DFT results

When orthorhombic LaCePt2In6 intermetallic (Amm2) is calculated with MACE-MPA-0 (machine-learned potential) (remark: doubtful: the cell and its end members may not have kept one structure), the mixing energy relative to LaPtIn3 and CePtIn3 in the I4mm structure is 0.751 meV atom⁻¹.
When post-perovskite calcium metastannate (+1% uniaxial strain along [100]) is calculated with GGA-PBEsol (remark: without LO-TO splitting), the highest phonon wavenumber at q = 0 (without LO–TO splitting) is 667 1/cm.